DFT results

[r²SCAN] Mo2Cr3C2 [C2/m]: density = 8.41 g/cm³
[r2SCAN+U+rVV10] Fe2CdI6Cl2 [P-3, trigonal]: nearest neighbours (Fe–Cl) = 2.15 Å, nearest neighbours (Fe–I) = 2.59 Å, nearest neighbours (Cd–I) = 2.99 Å
[GW (G0W0@r2SCAN)] Na2Mg(CO3)2 [R-3]: calculated band gap = 8.82 eV
[r2SCAN shifted to the HSE06 gap] VRb2O2F3 [Pnma, orthorhombic]: onset of direct absorption at 1 per μm = 5.11 eV, calculated onset above band gap = 0.30 eV, onset of direct absorption at 10 per μm = 5.15 eV, direct absorption at 589 nm = 0.00 per μm, efficiency of an ideal solar cell 0.5 μm thick by direct absorption = 0.0 %
[r²SCAN] La3ScMg2 [P4/mmm]: permittivity at 633 nm (ε1) = -5.5, permittivity at 633 nm (ε2) = 19
[r²SCAN] AuSb2 [Pa-3, cubic] (remark: metallic, and in good metals electrons carry most of the heat): electronic thermal conductivity by Wiedemann Franz at 300 K = 37 W/(m K), bulk over shear modulus = 2.75, longitudinal sound speed = 3.55 km/s, transverse sound speed = 1.76 km/s, mean sound speed = 1.97 km/s, Debye temperature = 200 K, minimum lattice thermal conductivity = 0.45 W/(m K) [experimental value: Debye temperature = 152 K (from 197Au recoil-free fraction, Mössbauer recoil-free fraction)]
[r2SCAN+U] WTaCoO6 [P4_2nm, tetragonal]: electron density of states mass = 7.8 m_e, effective density of conduction states at 300 K = 5.5e+20 per cm³, distance to the next conduction band of its spin = 0.00 eV, hole mass = 7.4 m_e, hole density of states mass = 14 m_e, effective density of valence states at 300 K = 1.3e+21 per cm³
[r²SCAN] Ga2InY6 [Immm, orthorhombic]: unscreened plasma energy of free electrons = 1.31 eV, least unscreened plasma energy over polarisations = 1.14 eV, lowest plasmon = 12.83 eV, plasmonic quality −ε1/ε2 at 633 nm = 0.16, sunlight absorbed by an opaque piece = 46 %, daylight through a 10 nm film = 33 %
[r²SCAN] K2GeSi3O9 [P6_3/m, hexagonal]: mean Bader basin volume (K) = 19.1 Å³, mean Bader basin volume (Ge) = 5.8 Å³, mean Bader basin volume (Si) = 2.8 Å³, mean Bader basin volume (O) = 15.2 Å³
[r²SCAN] K3YbP2O8 [C2/m, monoclinic]: hole mass (along b) = 4.7 m_e, hole mass (at 19° from [10−1]) = 5.4 m_e, hole mass (at 20° from the normal to the ab plane) = 14 m_e
[r2SCAN+rVV10] Fr2RbScI6 [Fm-3m]: distance to the next valence band = 0.00 eV
[r²SCAN] AlSm2Ge6 [C2/m, monoclinic]: field gradient Vzz (Al) = -1.07 ×10²¹ V/m², field gradient's asymmetry (Al) = 0.80, quadrupole coupling size (Al) = 3.80 MHz, highest NQR line (Al) = 1.04 MHz
[r²SCAN] Ag2ZnC2O6 [C2/m, monoclinic]: r2SCAN gap without the coupling = 1.83 eV
[r2SCAN+rVV10] ZnLa3N [Pm-3m, cubic]: wavelength (dip in reflectance) = 550 nm, reflectance (dip in reflectance) = 58 %
[r²SCAN] Ga3Sr2Si2 [C2/m, monoclinic]: mean Bader charge (Sr) = 1.35 e, mean Bader charge (Ga) = -0.39 e, mean Bader charge (Si) = -0.76 e
[r²SCAN] Pt2MoTi5 [I4/mmm, tetragonal]: shear modulus = 60.6 GPa, Young's modulus = 163 GPa, Poisson ratio = 0.34, density = 9.48 g/cm³, hydrostatic bulk modulus = 171 GPa, universal anisotropy index = 0.22
[r²SCAN] ZnCa2Ba2 [I4/mmm, tetragonal]: net magnetic moment = 0.07 μB per atom
[r²SCAN] EuBa3F10 [P-1, triclinic]: nearest neighbours (F–F) = 1.95 Å, nearest neighbours (Eu–F) = 2.15 Å, nearest neighbours (Ba–F) = 2.61 Å
[r²SCAN] Zr6CuZn [Pm-3]: shear modulus = 44.9 GPa, Young's modulus = 117 GPa, Poisson ratio = 0.31, density = 6.90 g/cm³, hydrostatic bulk modulus = 102 GPa, universal anisotropy index = 0.46
[r²SCAN] La2YSc [C2/m]: elastic constant (C44) = 29.7 GPa, elastic constant (C55) = 27.1 GPa, elastic constant (C66) = 18.6 GPa, elastic constant (C15) = 2.7 GPa, elastic constant (C25) = 10.1 GPa, elastic constant (C35) = -13.0 GPa
[r2SCAN shifted to the HSE06 gap + SOC] C10H10Br2Cl4N2O2U [C2/m, monoclinic]: refractive index at 589 nm (at 41° from a) = 1.60, refractive index at 589 nm (along b) = 1.78, refractive index at 589 nm (at 29° from c) = 1.92
[r²SCAN] Sn3CuSr [Cmcm, orthorhombic]: reflectance (450 nm) = 53 %, reflectance (550 nm) = 61 %, reflectance (633 nm) = 63 %, reflectance (650 nm) = 63 %
[r2SCAN+U shifted to the HSE06 gap] VCr2MnO6 [P1, triclinic]: refractive index at long wavelengths = 2.52, electronic permittivity = 6.34, refractive index at 589 nm = 3.13, birefringence at long wavelengths = 0.169, birefringence at 589 nm = 0.351, onset of direct absorption at 1 per μm = 1.93 eV
[r²SCAN] Y2Ir2Zn3 [C2/m]: mean Bader basin volume (Y) = 15.4 Å³, mean Bader basin volume (Ir) = 25.2 Å³, mean Bader basin volume (Zn) = 16.1 Å³
[r²SCAN] AuAgTe [F-43m, cubic]: formation energy = -0.01 eV per atom
[r²SCAN] IrNaFr2F6 [Fm-3m, cubic]: mean Bader basin volume (Fr) = 33.8 Å³, mean Bader basin volume (Na) = 8.9 Å³, mean Bader basin volume (Ir) = 13.6 Å³, mean Bader basin volume (F) = 14.2 Å³
[r2SCAN+rVV10 shifted to the HSE06 gap] C12H14CaN2O8 [C2/m, monoclinic]: refractive index at 589 nm (at 7° from a) = 1.55, refractive index at 589 nm (nearly perpendicular to the ab plane) = 1.78, refractive index at 589 nm (along b) = 1.85
[r2SCAN+U] FeOF [Pnma, orthorhombic]: electron density of states mass = 13 m_e, effective density of conduction states at 300 K = 1.2e+21 per cm³, distance to the next conduction band of its spin = 0.00 eV, hole mass = 3.7 m_e, hole density of states mass = 8.8 m_e, effective density of valence states at 300 K = 6.5e+20 per cm³
[r²SCAN] ZnAu5Mg [P4/mmm, tetragonal]: volume = 17.7 Å³ per atom
[r²SCAN] SnTb2S5 [Pbam, orthorhombic]: electron density of states mass = 0.26 m_e, effective density of conduction states at 300 K = 3.3e+18 per cm³, distance to the next conduction band = 1.09 eV, hole mass = 1.0 m_e, hole density of states mass = 1.7 m_e, effective density of valence states at 300 K = 5.5e+19 per cm³
[r²SCAN] Ni9MnSi2 [P4/mmm, tetragonal] (remark: metallic, and in good metals electrons carry most of the heat): bulk over shear modulus = 2.08, longitudinal sound speed = 6.56 km/s, transverse sound speed = 3.55 km/s, mean sound speed = 3.96 km/s, Debye temperature = 536 K, minimum lattice thermal conductivity = 1.6 W/(m K)
[r2SCAN+rVV10] C8H18N8O4S2 [P21/c]: electron mass (along c) = 2.8 m_e, electron mass (along b) = 6.3 m_e